First-principles data

Formula, Space group, Theory, Result
ordered Ge0.5Si0.5, Pmma, DFT-r2SCAN, mean on site force constant (Ge) 199 N/m; mean on site force constant (Si) 208 N/m
Ca2SiF8, C2/m, DFT-r2SCAN, mean on site force constant (Ca) 143 N/m; mean on site force constant (Si) 625 N/m; mean on site force constant (F) 162 N/m
Ni2GaSbO6, R3, r²SCAN+U, mean on site force constant (Ni) 221 N/m; mean on site force constant (Ga) 238 N/m; mean on site force constant (Sb) 556 N/m; mean on site force constant (O) 231 N/m
Cs3Tb2Br9, R-3c, r²SCAN+rVV10, mean on site force constant (Cs) 17 N/m; mean on site force constant (Tb) 158 N/m; mean on site force constant (Br) 55 N/m
ZrRh3B, Pm-3m, DFT-r2SCAN, mean on site force constant (Zr) 105 N/m; mean on site force constant (Rh) 172 N/m; mean on site force constant (B) 232 N/m
elpasolite Cs2NaScF6, -, DFT-r2SCAN, mean on site force constant (Cs) 50 N/m; mean on site force constant (Na) 41 N/m; mean on site force constant (Sc) 311 N/m; mean on site force constant (F) 81 N/m
Na2PdF4, P2_1/c, DFT-r2SCAN, mean on site force constant (Na) 60 N/m; mean on site force constant (Pd) 383 N/m; mean on site force constant (F) 116 N/m
Rb3FeO3, C2/m, r²SCAN+U, mean on site force constant (Rb) 46 N/m; mean on site force constant (Fe) 321 N/m; mean on site force constant (O) 132 N/m
Ba3SrBiO6, R-3, DFT-r2SCAN, mean on site force constant (Ba) 91 N/m; mean on site force constant (Sr) 142 N/m; mean on site force constant (Bi) 321 N/m; mean on site force constant (O) 94 N/m
PrV2O6(IO3), Pbcm, DFT-r2SCAN, mean on site force constant (Pr) 181 N/m; mean on site force constant (V) 672 N/m; mean on site force constant (I) 634 N/m; mean on site force constant (O) 241 N/m
YRh2Si2, I4/mmm, DFT-r2SCAN, mean on site force constant (Y) 103 N/m; mean on site force constant (Rh) 233 N/m; mean on site force constant (Si) 189 N/m
BaP, Pbca, r²SCAN+rVV10, mean on site force constant (Ba) 67 N/m; mean on site force constant (P) 104 N/m
Ca2TiNbO6, P2_1/m, r²SCAN+U, mean on site force constant (Ca) 116 N/m; mean on site force constant (Ti) 267 N/m; mean on site force constant (Nb) 466 N/m; mean on site force constant (O) 181 N/m
Cr3RhN, Pm-3m, DFT-r2SCAN, mean on site force constant (Cr) 182 N/m; mean on site force constant (Rh) 99 N/m; mean on site force constant (N) 331 N/m
wurtz-kesterite Ag2ZnSiS4, -, DFT-r2SCAN, mean on site force constant (Ag) 46 N/m; mean on site force constant (Zn) 103 N/m; mean on site force constant (Si) 288 N/m; mean on site force constant (S) 158 N/m
NbAu2, P6/mmm, DFT-r2SCAN, mean on site force constant (Nb) 119 N/m; mean on site force constant (Au) 189 N/m